litharge (lead monoxide), uniaxial [001] strain of +3%, laterally clamped by DD-PBE0 -> calculated bandgap 2.15 eV [measured: unstrained PbO (litharge (α, tetragonal), P4/nmm): band gap 1.9 eV]